MgIn(CN₂)N (space group R3m, No. 160) by DFT-r2SCAN → magnetization M 0.00 μB/atom
CaTh3As4 (space group Pm-3m) by DFT-r2SCAN → theoretical density 7.93 g cm⁻³, E_hull (compound itself excluded from the hull) -10 meV per atom, energy of cohesion 5.54 eV per atom, density of states at the Fermi level 0.32 per eV per atom
Zr₃Tl₄ (space group P4/mbm, No. 127) by DFT-r2SCAN → spin polarization of the current (negative for minority spin) 0.0 %, ħω_p (minimum over directions) 2.10 eV, max. eigenvalue of the ω_p tensor 2.73 eV, resistivity–mean free path product 28.5 10⁻¹⁶ Ω m², ρ_0λ along the optimal transport axis 23.2 10⁻¹⁶ Ω m², ρλ along the worst axis 32.3 10⁻¹⁶ Ω m²
Ti₃ON (space group R3m, No. 160) by anisotropic Eliashberg theory in PBEsol → superconducting critical temperature T_c (anisotropic Migdal–Eliashberg) 7.7 K
KNa₂Li₂Bi₄ (space group Cm, No. 8) by r2SCAN+rVV10 → formation energy -0.40 eV per atom
LuPt₂Zn₃ (space group P6/mmm, No. 191) by DFT-r2SCAN → lowest optical phonon frequency 63 cm-1, highest Γ-point phonon frequency without LO–TO splitting 269 cm-1, vibrational frequency of Lu with all other atoms fixed 88 cm-1
LaNiBi (space group F4̄3m, No. 216) by r2SCAN+rVV10 → calculated minimum direct band gap 0.99 eV
LiTlCl4 (space group I-4) by r2SCAN+rVV10 → average volume per atom 26.5 Å^3/atom